Ge2(SH)2S3 (P-1): theory against experiment

Density
- expt.: 2.652 g/cm³ (triclinic, single crystal, 173 K, calculated from X-ray cell, X-ray diffraction)
- calculated, r2SCAN+rVV10: 2.71 g/cm³